formula & method & remark & binding energy of the free neutral atom to the sheet (positive if bound) [eV] \\
\hline
Au adatom on free-standing monolayer MoSi$_2$N$_4$ & r2SCAN+rVV10 & not checked against measurements & 0.60 \\